{"formula": "EuO5Si2", "sg": "C2/c", "xc": "GGA-PBE", "formation energy from the elements [eV atom⁻¹]": -2.73}
{"formula": "Be2CaN2", "sg": "P-3m1", "xc": "GGA-PBE", "formation energy from the elements [eV atom⁻¹]": -1.00}